PBEsol+SOC predicts that a thin (001)-oriented layer of CoTi2 (about 10 Å thick ({100} on the underlying cubic axes)) has a DOS near EF (about ±0.2 eV) of 1.385 states/eV per atom, a largest on-site spin moment of 0.097 Bohr magnetons and a maximum absolute site-resolved orbital moment m_orb of 0.001 Bohr magnetons.
HISS gives Nb substituting for Ti (NbTi) in delta′-Ti2N (1 in 20) a DOS near EF (about ±0.4 eV) of 0.300 states/eV per atom.
DFT (PBEsol) gives a (10-10) slab of α2-AlTi3 (9.9 Å film) a surface energy per unit area of 2.24 J m-2.
DFT (PBEsol) gives Pb2Mn (I4/mcm) (remark: not the ground state) an E_form of 0.26 eV atom⁻¹.
HSE06 hybrid DFT predicts that Hg substituting for Ag in KAgF4 (I4/mcm) (1 in 4) has a lattice parameter a of 5.985 angstrom, a c-axis lattice parameter of 11.73 angstrom and a change in cell volume per atom of 0.896 %.
HSE06 hybrid DFT predicts that CdPbS2 (C2/m) has an average distance d_avg from Pb to the 6 nearest atoms of 2.943 angstrom and an average distance d_avg from Cd to the 6 nearest atoms of 2.790 angstrom.
PBEsol+SOC gives InFeSc2 (P4/mmm) a DOS near EF (about ±0.2 eV) of 0.410 states/eV per atom.
DFT (PBEsol) predicts that TaAuAg (P4/nmm) has a bulk modulus B0 of 167 GPa.
r2SCAN meta-GGA gives a neutral As vacancy (VAs) (next to 2 Ga and 2 In) in Ga3In3P4As2 (Pmm2) (24-atom cell, from the pure elements) an energy of formation of 2.69 eV.
DD-PBE0 predicts that Pd substituting for Zn in Zn2SiO4 (I-42d) (1 in 12) has a computed max. energy gap near EF of 4.562 eV, a computed energy of the lowest unoccupied state relative to the highest occupied state of 4.562 eV, a total magnetization of the cell of 2 Bohr magnetons and a largest on-site spin moment of 1.436 Bohr magnetons. In the lab, undoped Zn2SiO4 (willemite, R-3) shows a band gap of 5.4 eV.
DFT (PBEsol) predicts that K3In2Br5 (I4/mmm) (remark: without LO-TO splitting) has a top zone-centre optical mode of 135 1/cm.
DFT (PBEsol) gives the (10-10) surface of Ta2Fe3Ga (P63/mmc) (4.2 Å film) an electron work function of 4.21 eV.
HSE06@PBE predicts that the (001) surface of GeSiO4 (P21/c) (7.0 Å film) has a computed bandgap of 4.88 eV.
vdW-DF-cx predicts that the (110) surface of Ni4Cu (I4/m) (11.7 Å film) has a total magnetic moment per atom of 0.46 μB/atom.
DFT (PBEsol) gives a neutral In vacancy (VIn) (site 2 of 3) in In6P5As (C2) (36-atom cell, from the pure elements) (remark: doubtful) an energy of formation of 3.84 eV.
DFT (PBEsol) predicts that Ga substituting for Si (GaSi) in Mn2WSi (P4/mmm) (1 in 8) has a substitution energy of 0.95 eV.
HSE06 hybrid DFT gives Ga substituting for C in ZnCN2 (C2) (1 in 8) a substitution energy of 4.00 eV.
r2SCAN+rVV10 gives neutral interstitial Li (Li_i) in MnHf2Ba3O9 (P-3m1) (30-atom cell, from the pure elements) (remark: doubtful: it includes the strain energy of another functional's geometry) an energy of formation of 0.47 eV.
r2SCAN meta-GGA gives Mn substituting for Fe (MnFe) (next to 8 Fe) in IrFe3 (Fm-3m) (1 in 24) a DOS near EF (about ±0.4 eV) of 0.479 states/eV per atom, a spin polarization near EF of -32.33 %, a total magnetization of the cell of 77.4 Bohr magnetons and a largest on-site spin moment of 3.634 Bohr magnetons.
r2SCAN+D3(BJ) gives neutral Pt on the Nb site (PtNb) in PtNbHfS6 (P3m1) (36-atom cell, from the pure elements) an energy of formation of 2.95 eV.
HSE06 hybrid DFT predicts that a (100) slab of GaMgAs (C2) (11.1 Å film) (remark: doubtful) has a computed Eg^dir of 0.429 eV.
PET-MAD-S 1.6 (machine-learned potential) gives Sb substituting for Pb in Y3PbC (Pm-3m) (1 in 8) a substitution energy of -0.48 eV.
r2SCAN meta-GGA predicts that Sn4Ni2Pd (P-1) has an average volume per atom of 18.7 A^3/atom.
DFT (PBEsol) predicts that the (001) surface of W2Mo8Cr (C2/m) (13.4 Å film) has a surface energy per unit area of 3.81 J m-2.